DFT results

crystal  space group  case  functional  formation enthalpy [eV/atom]
ZrNb6  I4/mmm  -  r2SCAN  0.0
LiScO2  I41/amd  -  HSE06  -3.1
LaRhH3  Pm-3m  -  PBE  -0.6
Lu2NBr2  P-3m1  -  rev-vdW-DF2  -1.8
ReGa3  Cmmm  -  r2SCAN  -0.1
AlReO4  C2/m  -  r2SCAN  -2.4
TlTaCl6  P-1  -  r2SCAN+rVV10  -1.6
Cs2TeS2  Cmc21  -  r2SCAN+rVV10  -1.0
Ta4Ir5Sb5  I-4  no spin  HSE06  -0.7
TlNiO3 perovskite  P21/c  -  r2SCAN+U  -0.9
Ca2Pt3Ge  R-3m  -  r2SCAN  -1.0
Pd3As  I-4  -  r2SCAN  -0.4